With r²SCAN, we obtain for Hf₆Al₂N(111) surface (Fm3̄m, no. 225) (5.0 Å slab) a density of electronic states g(E) within roughly 0.2 eV on either side of the Fermi level of 1.054 states/eV per atom.
With GGA-PBEsol, we obtain for Pb substituting for Hf in HfGeO4 (C2/c) (1 in 4) (remark: doubtful: it relaxed to a cell whose proportions differ from the given one's by over 8%) a computed largest energy gap near the Fermi level of 1.770 eV and a computed energy of the lowest unoccupied state relative to the highest occupied state of 1.770 eV.
With LAK, we obtain for the neutral point defect V(Mn) in CaMg₂MnSe₄ (Fmmm, no. 69) (32-atom host supercell) a computed largest energy gap near the Fermi level of 1.509 eV and a computed energy of the lowest unoccupied state relative to the highest occupied state of 0.000 eV.
Calculations on GaAl₂P₂Sb(010) surface (Cm, no. 8) (6.0 Å slab) with HSE12s+SOC (remark: doubtful: it includes the strain energy of another functional's geometry) yield a surface energy γ of 0.8 J m-2.
Calculations on RuSbS (P21) with HSE yield a ΔE_f of -0.6 eV per atom.
Calculations on Ca₄Zn₂N₂BiSb (I4/mmm, no. 139) with HSE yield a density of electronic states g(E) within roughly 0.4 eV on either side of the Fermi level of 0.076 states/eV per atom.
Calculations on the point defect As(Sb) in In₂Ga₂P₃Sb (Pm, no. 6) (site fraction 1/4) with PET-OMAD-S (machine-learned potential) yield an energy of substitution of -0.8 eV.
Calculations on C substituting for N (next to 1 Ge and 3 Si) in ZrGe2Si3N8 (Imm2) (1 in 16) with GGA-PBEsol yield an energy of substitution of 3.4 eV.
Calculations on Sc₃Pt₃CuGe₂(101̄0) surface (P6̄2m, no. 189) (5.7 Å slab) with PET-MAD-S 1.6 (machine-learned potential) yield a surface energy γ of 1.9 J m-2.
Calculations on the point defect Cd(Au) in LiAuP₂ (C2/m, no. 12) (site fraction 1/12) with r2SCAN+SOC yield a computed largest energy gap near the Fermi level of 0.356 eV and a computed energy of the lowest unoccupied state relative to the highest occupied state of 0.000 eV.
With optB88-vdW, we obtain for the (001) surface of Zr3Au2Zn4 (C2/m) (14.0 Å film) an electron work function of 3.9 eV.
Calculations on the (100) surface of Ba3Al2Sn2 (Immm) (11.4 Å film) with r2SCAN+SOC (remark: doubtful: it includes the strain energy of another functional's geometry) yield a surface energy γ of 0.8 J m-2.
With r²SCAN, we obtain for the point defect Sn(Ge) (site 6 of 7) in Ge₇S₂Se₂Te₃ (Cm, no. 8) (site fraction 1/28) an energy of substitution of -0.4 eV.
With r2SCAN+SOC, we obtain for Ta₄Ru₅Zn(110) surface (P4/mmm, no. 123) (8.9 Å slab) (remark: doubtful) a density of electronic states g(E) within roughly 0.2 eV on either side of the Fermi level of 0.520 states/eV per atom.
With HSE, we obtain for a film with its surfaces parallel to the (110) planes of WRu₂Si (thickness ≈ 8 Å, indices referred to the ordered cell, Ni substituted for the outermost Ru) (remark: doubtful) a density of electronic states g(E) within roughly 0.2 eV on either side of the Fermi level of 0.397 states/eV per atom.
Calculations on Ba₂SrInO (P4/mmm, no. 123) with GGA-PBEsol yield a density of electronic states g(E) within roughly 0.4 eV on either side of the Fermi level of 0.636 states/eV per atom.
Calculations on the neutral point defect V(Y) (site 1 of 2) in SrY₂Te₄ (P2/m, no. 10) (28-atom host supercell) with HSE yield a computed largest energy gap near the Fermi level of 0.655 eV and a computed energy of the lowest unoccupied state relative to the highest occupied state of 0.000 eV.
With GGA-PBEsol, we obtain for Pb substituting for Al in Nb2CuAl3 (R-3m) (1 in 12) (remark: doubtful) an energy of substitution of 2.5 eV.
Calculations on the neutral point defect V(Cr) in Cr₃GaHfSe₈ (R3m, no. 160) (26-atom host supercell) with PBEsol+DMFT yield a largest persistent d-electron local moment in the paramagnet of 3.219 μB and a maximum short-time (τ = 0) d-shell moment of 3.436 μB.
Calculations on YIn₅O₉ (Cm, no. 8) with TM (remark: doubtful: it includes the strain energy of another functional's geometry) yield a ΔH_mix relative to Y₂O₃ (C2/m) and In₂O₃ (C2/m) of 1.493 meV atom⁻¹.
Calculations on Zr2NiAl8 (P4/mmm) with r2SCAN+SOC yield a density of electronic states g(E) within roughly 0.4 eV on either side of the Fermi level of 0.357 states/eV per atom.
With r2SCAN+D3(BJ), we obtain for the point defect Ti(Hg) in wurtzite-stannite Cu₂HgSiSe₄ (site fraction 1/4) a net spin magnetisation per cell of 1.928 μB and a max. atomic spin moment m_s of 1.524 μB.
Calculations on SrPtAl₂Si(100) surface (I4mm, no. 107) (12.6 Å slab) with r²SCAN yield a surface energy γ of 1.2 J m-2.
With LDA, we obtain for the point defect Sn(Al) in RhGa₄Al (I4/mcm, no. 140) (site fraction 1/4) (remark: doubtful: it includes the strain energy of another functional's geometry) an energy of substitution of 0.8 eV.
With HSE, we obtain for Mo₃Cr₄(110) surface (I4/mmm, no. 139) (10.5 Å slab) (remark: doubtful: it includes the strain energy of another functional's geometry) a surface energy γ of 3.3 J m-2.
With r²SCAN, we obtain for a 2D form of ordered PtS₁.₅Se₀.₅ (P2/m, no. 10) (layer count 1) an ionization potential (IP) of 6.4 eV.
Calculations on the point defect Cu(Mo) (10-fold site) in MoAl₄ (Cm, no. 8) (site fraction 1/6) with MS-B86bl (remark: doubtful: it includes the strain energy of another functional's geometry) yield an energy of substitution of 1.4 eV.
Calculations on spinel Mg₂VO₄ with PBEsol+DMFT yield a largest persistent d-electron local moment in the paramagnet of 0.971 μB and a maximum short-time (τ = 0) d-shell moment of 1.526 μB.
Calculations on a film with its surfaces parallel to the (110) planes of Ti₂CO (thickness ≈ 8 Å) with r²SCAN yield a density of electronic states g(E) within roughly 0.2 eV on either side of the Fermi level of 0.449 states/eV per atom.
With HSE, we obtain for Cd₂HgS₂Se(010) surface (Imm2, no. 44) (8.4 Å slab) an ionization potential (IP) of 6.1 eV.
With MACE-MPA-0 (machine-learned potential), we obtain for the neutral point defect Cᵢ in Ba₃Pt₇Sn₂ (C2/m, no. 12) (36-atom supercell, referenced to the pure elements) a defect formation enthalpy ΔH_f of 1.5 eV.
Calculations on the point defect Mn(Si) in K2NiF4-type dicalcium silicate (site fraction 1/5) with r²SCAN yield a computed largest energy gap near the Fermi level of 2.676 eV and a computed energy of the lowest unoccupied state relative to the highest occupied state of 2.676 eV.